First-principles data

formula, space group, system, method, remark, isotropic hyperfine parameter A_iso of ¹⁴N [MHz], nitrogen-14 anisotropic hyperfine parameter (A∥ − a)/2 [MHz], ¹⁴N nuclear quadrupole coupling constant [MHz], atomic spin population (Voronoi partitioning) [electrons]
wurtzite gallium nitride, P63mc, "nearest-neighbor Cd_{Ga}–Va_{N} pair, charge +1, spin 1/2, about Cs symmetry, nucleus: N with 4 Ga at 1.90 to 1.97 Å, 3.65 Å from the atom with the most spin, mean of 2 alike", PBEsol on HSE06 geometries, this charge is never the stable one, 4.08, 1.47, 0.63, 0.029